## chalcopyrite AgAlSe2 (space group I-42d), Pd substituting for Ag, 1 in 10
PBEsol+DMFT results
highest long-lived on-site d-electron moment in the paramagnetic (PM) phase: 0.726 μ_B
largest equal-time local magnetic moment of any d shell: 0.911 μ_B

## ordered Hf0.25Ti0.75Au (space group Fmm2)
PBEsol+DMFT results
highest long-lived on-site d-electron moment in the paramagnetic (PM) phase: 0.703 μ_B
largest equal-time local magnetic moment of any d shell: 1.769 μ_B
mass enhancement m*/m: 1.674

## Sn3NiRh2La3 (space group P-62m)
PBEsol+DMFT results
highest long-lived on-site d-electron moment in the paramagnetic (PM) phase: 0.049 μ_B
largest equal-time local magnetic moment of any d shell: 1.176 μ_B
mass enhancement m*/m: 1.077

## nickel aluminum oxide (NiAl2O4) (space group I41/amd), scandium-on-aluminum substitution, substitution level 1/8
PBEsol+DMFT results
highest long-lived on-site d-electron moment in the paramagnetic (PM) phase: 1.919 μ_B
largest equal-time local magnetic moment of any d shell: 1.942 μ_B

## ordered Fe3Ga0.5Al0.5 (space group P4/mmm)
PBEsol+DMFT results
highest long-lived on-site d-electron moment in the paramagnetic (PM) phase: 1.752 μ_B
largest equal-time local magnetic moment of any d shell: 2.306 μ_B

## NiPd2Co2Fe5 (space group P4/mmm), manganese-on-iron substitution (next to 4 Co, 4 Fe and 4 Pd), 20% Mn-doped
PBEsol+DMFT results
highest long-lived on-site d-electron moment in the paramagnetic (PM) phase: 3.649 μ_B
largest equal-time local magnetic moment of any d shell: 3.787 μ_B

## Al3Co4Ti (space group I4/mmm), neutral titanium-site vacancy, supercell of 32 atoms
PBEsol+DMFT results
highest long-lived on-site d-electron moment in the paramagnetic (PM) phase: 0.164 μ_B
largest equal-time local magnetic moment of any d shell: 1.584 μ_B

## Sn7BeMn4 (space group Immm), middle pair
PBEsol+DMFT results
highest long-lived on-site d-electron moment in the paramagnetic (PM) phase: 2.120 μ_B
largest equal-time local magnetic moment of any d shell: 2.710 μ_B

## Fe3Al4 (space group C2/m)
PBEsol+DMFT results
highest long-lived on-site d-electron moment in the paramagnetic (PM) phase: 1.461 μ_B
largest equal-time local magnetic moment of any d shell: 2.101 μ_B

## famatinite-type Cu3AsSe4, palladium-on-arsenic substitution, substitution level 1/4
PBEsol+DMFT results
highest long-lived on-site d-electron moment in the paramagnetic (PM) phase: 0.094 μ_B
largest equal-time local magnetic moment of any d shell: 0.930 μ_B

## Cu2LaO4 (space group I41/a)
PBEsol+DMFT results
highest long-lived on-site d-electron moment in the paramagnetic (PM) phase: 0.308 μ_B
largest equal-time local magnetic moment of any d shell: 0.864 μ_B

## V3AsN (space group Cmcm), oxygen-on-nitrogen substitution, substitution level 1/6
PBEsol+DMFT results
highest long-lived on-site d-electron moment in the paramagnetic (PM) phase: 0.330 μ_B
largest equal-time local magnetic moment of any d shell: 1.876 μ_B